YAG (Y3Al5O12) in Ia-3d, Au on Al's site, on the 24d site with 4 O neighbours at a mean 1.77 Å by DD-RSH-CAM -> emission width at 300 K (electron capture at charge 0) 0.97 eV
ordered Mg$_{0.75}$Cd$_{0.25}$Te in P$\bar{4}$3m, point defect Ge$_\text{Cd}$, ordered phase of the alloy by DD-RSH-CAM -> emission width at 300 K (electron capture at charge +1) 0.35 eV
ordered In$_{0.75}$Al$_{0.25}$As in P$\bar{4}$3m, point defect Ir$_\text{In}$, ordered phase of the alloy by DD-RSH-CAM -> emission width at 300 K (electron capture at charge +1) 0.25 eV
ordered ZnSe$_{0.25}$S$_{0.75}$ in P$\bar{4}$3m, point defect Cu$_\text{Zn}$, ordered phase of the alloy by HSE (remark: this method missed its lab check on levels) -> emission width at 300 K (electron capture at charge 0) 0.28 eV
ordered Hf$_{0.5}$Zr$_{0.5}$O$_2$ in P2$_1$, point defect Au$_\text{Hf}$, ordered phase of the alloy by HSE -> emission width at 300 K (hole capture at charge -2) 0.71 eV
Ga3AlP4 in P-43m, Pt on Al's site, an ordered alloy by HSE (remark: a lower state may be missing; a charge may not be stable) -> emission width at 300 K (electron capture at charge 0) 0.26 eV
InAl3P4 in P-43m, Ca on In's site, an ordered alloy by HSE (remark: not converged with the cell's size; a lower state may be missing; not checked against measurements) -> emission width at 300 K (electron capture at charge 0) 0.30 eV
zircon-type hafnium silicate, point defect Pt$_\text{i}$ by HSE (remark: a lower state may be missing; a charge may not be stable; this method missed its lab check on levels) -> emission width at 300 K (electron capture at charge +1) 0.83 eV
alpha-calcium fluoride, point defect K$_\text{Ca}$ by HSE (remark: not checked against measurements) -> emission width at 300 K (electron capture at charge 0) 1.09 eV
ordered Ga$_{0.125}$Al$_{0.875}$N in Cm, point defect Nb$_\text{Ga}$, ordered phase of the alloy by HSE -> emission width at 300 K (hole capture at charge +1) 0.64 eV
zinc-blende ZnS, point defect Mo$_\text{Zn}$ by DD-RSH-CAM -> emission width at 300 K (hole capture at charge 0) 0.37 eV
MgZn7Se8 in F-43m, Au on Zn's site, an ordered alloy, on the 4b site with 4 Se neighbours at a mean 2.47 Å by DD-RSH-CAM (remark: a charge may not be stable; this method missed its lab check on levels) -> emission width at 300 K (electron capture at charge 0) 0.27 eV
monoclinic zirconium dioxide in P2$_1$/c, point defect Ti$_\text{i}$ by DD-RSH-CAM (remark: a lower state may be missing; this method missed its lab check on levels) -> emission width at 300 K (electron capture at charge +4) 0.75 eV
ZrSiO4 in I41/amd, Rh on Zr's site by DD-RSH-CAM -> emission width at 300 K (electron capture at charge 0) 0.70 eV
InAl3As4 in P-43m, bismuth at the aluminum position, atomically ordered alloy by DD-RSH-CAM -> emission width at 300 K (electron capture at charge +1) 0.20 eV
ordered Mg$_{0.25}$Zn$_{0.75}$Se in P$\bar{4}$3m, point defect Pt$_\text{Zn}$, ordered phase of the alloy by HSE -> emission width at 300 K (hole capture at charge -1) 0.48 eV